Computed values

Within DFT (r2SCAN), MgCd4SeTe4 (Imm2) is found to have a volumetric mass density of 5.255 g/cc, an average distance from each atom to its closest neighbor of 2.778 Å, a lattice parameter a of 4.574 Å, a lattice constant b of 4.575 Å, a lattice parameter c of 32.12 Å and a mean bond length between the Cd site and its 4 nearest neighbours of 2.796 Å.